Calculated properties

Within HSE06, K2CdGeS4 (space group I-4, No. 82) is found to have a heat of formation of -0.93 eV/atom.
Zr4CO (space group P2/m, No. 10) was studied in r2SCAN, where its heat of formation equals -1.34 eV/atom.
Within r2SCAN, BaAu2GeTe4 (space group I222, No. 23) is found to have a heat of formation of -0.60 eV/atom.
Experimentally, Cu2SnTe3 (phase not stated) has a formation enthalpy of -118.7 kJ/mol (298 K, EMF). Within HSE06, Cu2SnTe3 (space group Imm2, No. 44) is found to have a heat of formation of -0.25 eV/atom.
Within MACE-MPA-0 (machine-learned potential), Ir2PtCuAl4 (space group C222) is found to have a heat of formation of -0.77 eV/atom.
SnPt3S8 (space group C2/m, No. 12) was studied in PET-MAD-S 1.6+D3(BJ) (machine-learned potential), where its heat of formation equals -0.56 eV/atom.
Within PBEsol+D3(BJ), KSbTe2 (space group R3m, No. 160) (remark: doubtful: it includes the strain energy of another functional's geometry) is found to have a heat of formation of -0.46 eV/atom.
Within vdW-DF3-opt2, K4HCl2Br (space group P2/m, No. 10) (remark: doubtful: it includes the strain energy of another functional's geometry) is found to have a heat of formation of -1.62 eV/atom.
Within rSCAN, HfNbSi2O7 (space group C2, No. 5) (remark: doubtful: it includes the strain energy of another functional's geometry) is found to have a heat of formation of -2.89 eV/atom.
LaYMn2Os2P4 (space group C222, No. 21) was studied in rev-vdW-DF2 (remark: doubtful: it includes the strain energy of another functional's geometry), where its heat of formation equals -0.85 eV/atom.
KLiTe (space group P4/nmm, No. 129) was studied in mBEEF, where its heat of formation equals -1.24 eV/atom.
Within TM, Ge3Si11 (space group R3m, No. 160) (remark: doubtful: it includes the strain energy of another functional's geometry) is found to have a heat of formation of 0.01 eV/atom.